Simulation summary

Ge-centred dangling bond with Si₂Ge back-bonds near the SiO2/Si0.75Ge0.25(001) interface with Si0.75Ge0.25 at its own relaxed lattice constant, 1.4 Å into the Si0.75Ge0.25 from interface 1, total charge +1, reaction: Ge-H + H in a bond of the channel → bare Ge + H2 / HISS (remark: one path at one site in one model; the same calculation in HSE06 missed its lab check) / energy of the transition state relative to the neutral dangling bond alone, H2 in the gas and a hole at the valence edge of Si0.75Ge0.25 0.79 eV / energy of the final state relative to the neutral dangling bond alone, H2 in the gas and a hole at the valence edge of Si0.75Ge0.25 -0.11 eV